Calculated properties

- InGaZnO4 (amorphous, low density, 5.53 g/cm³), O atom (of a hydroxyl; neighbours Ga at 1.92 Å (which has 4 O), Zn at 1.96 Å (4 O), Zn at 2.39 Å (5 O); H at 0.974 Å; 0.97 Å from the defect) at interstitial H (charge +1; as a hydroxyl; nearest metals Zn at 2.3 Å, Ga at 2.4 Å, Zn at 2.8 Å, Zn at 2.9 Å and Zn at 3.1 Å), broadening of 1 eV, energy axis shifted so the ZnO peak matches experiment: LAK with a full core hole on r2SCAN geometries (remark: not checked against measurements; a learned potential made the glass) O K-edge XANES peak height (absolute cross section, peak 1 of 2) 1.73 Mb, oxygen K-edge photoabsorption cross section at peak 2 of 2 1.03 Mb